Crystal  Space group  Functional  K0 [GPa]
TiMoN2  P-6  PBEsol  299
NaKAuAs  Ama2  HSEsol+SOC  28